[DD-PBE0 on HSE06 geometries] o-HfO2 (Pca2_1, #29), Sc at the Hf position next to F at the O position, charge +1, spin 1/2, on the O site with 3 Hf at a mean 2.10 Å, about C1 symmetry, nucleus: Hf with 7 O at 2.03 to 2.24 Å, 2.24 Å from the atom with the most spin (remark: a lower, rearranged state exists; the electron may be partly the host's own; the isotropic part lacks core polarization): isotropic component of the ¹⁷⁷Hf hyperfine tensor = -15.1 MHz, ¹⁷⁷Hf dipolar HFC A_dip (A∥ = A_iso + 2A_dip) = -0.62 MHz